DFT results

Crystal & Space group & Case & Method & Remark & Result \\
\hline
cubic CsRbV2N4 & F-43m & - & PET-MAD-S 1.6 (machine-learned potential) & - & formation energy -0.99 eV/atom \\
cubic Hf3NbCN3 & Pm-3m & - & LDA & - & density of states within about 0.2 eV of the Fermi level 0.315 states/eV per atom \\
monoclinic Sr5MgSe4S2 & C2/m & - & PBEsol & - & formation energy -1.94 eV/atom \\
trigonal Cd4Hg2SSe5 & P3m1 & - & r2SCAN & without LO-TO splitting & highest zone-center phonon 258 cm-1 \\
tetragonal Co2HfSi2 & I4/mmm & (110) biaxial strain, ε = +2% & HISS & - & volume 13.2 Å³/atom \\
monoclinic AsFCl2 & Cm & - & r2SCAN+D3(BJ) & doubtful: it relaxed to a cell whose proportions differ from the given one's by over 8% & formation energy -1.31 eV/atom \\
trigonal Sr3TiSn2O9 & P-3m1 & - & AM05 & - & volume 12.9 Å³/atom \\
rhombohedral YMn2Zn & R3m & - & MACE-MPA-0 (machine-learned potential) & - & formation energy -0.07 eV/atom \\
trigonal Ti3MoSi2 & P-3m1 & - & rev-vdW-DF2 & - & density of states within about 0.2 eV of the Fermi level 0.731 states/eV per atom \\
PdCu7 & Fm-3m & - & PBEsol & - & volume 11.8 Å³/atom \\
MnVCo6Si4 & C2/m & - & PBEsol & - & density of states within about 0.4 eV of the Fermi level 0.755 states/eV per atom; spin polarisation near the Fermi level -2.76 %; shear modulus (Hill average) 85.33 GPa; Young's modulus (Hill average) 227.7 GPa; largest spin moment on one atom 3.039 μB; Poisson's ratio (Hill average) 0.334 \\
cubic NaAu3ZrSe4 & P-43m & - & HLE16 & - & electron effective mass 0.25 m_e \\
monoclinic ScYAl2N4 & P2/m & - & PBEsol & without LO-TO splitting & highest zone-center phonon 680 cm-1 \\
orthorhombic RbCN & Pmmn & - & PET-MAD-S 1.6+D3(BJ) (machine-learned potential) & - & lowest optical phonon at the zone centre (negative if imaginary) 38.98 cm⁻¹ \\
cubic CrFe4Pt & F-43m & - & PBEsol+DMFT & - & largest lasting moment of a d shell in the paramagnet 3.940 μB; largest instantaneous moment of a d shell 4.106 μB \\
tetragonal Na2TeCl4I2 & I4/m & - & r2SCAN & without LO-TO splitting & highest zone-center phonon 273 cm-1 \\